DFT results

According to r²SCAN+rVV10, KTlGeS3 in C2/m has a zz component of the K electric-field-gradient tensor in its principal axis system of 1.38 ×10²¹ V/m², an asymmetry parameter of the electric field gradient at K of 0.35, a magnitude of the K quadrupole coupling constant of 2.02 MHz, a K NQR frequency ν_NQR (highest line) of 1.03 MHz, a zz component of the Tl electric-field-gradient tensor in its principal axis system of -9.40 ×10²¹ V/m² and an asymmetry parameter of the electric field gradient at Tl of 0.14.
At the r²SCAN+rVV10 level, AcCuSb2 in P4/nmm shows a zz component of the Ac electric-field-gradient tensor in its principal axis system of 1.86 ×10²¹ V/m², an asymmetry parameter of the electric field gradient at Ac of 0.00, a zz component of the Cu electric-field-gradient tensor in its principal axis system of -0.04 ×10²¹ V/m², an asymmetry parameter of the electric field gradient at Cu of 0.00, a magnitude of the Cu quadrupole coupling constant of 0.225 MHz and a Cu NQR frequency ν_NQR (highest line) of 0.113 MHz.
According to r²SCAN, La2Au2Sn in Immm has a zz component of the La electric-field-gradient tensor in its principal axis system of -5.60 ×10²¹ V/m², an asymmetry parameter of the electric field gradient at La of 0.37, a magnitude of the La quadrupole coupling constant of 27.9 MHz, a La NQR frequency ν_NQR (highest line) of 5.89 MHz, a zz component of the Sn electric-field-gradient tensor in its principal axis system of -15.9 ×10²¹ V/m² and an asymmetry parameter of the electric field gradient at Sn of 0.00.
At the r²SCAN level, CeCuTeS in P2_1/c shows a zz component of the S electric-field-gradient tensor in its principal axis system of 3.62 ×10²¹ V/m², an asymmetry parameter of the electric field gradient at S of 0.41, a magnitude of the S quadrupole coupling constant of 6.07 MHz and a S NQR frequency ν_NQR (highest line) of 3.12 MHz.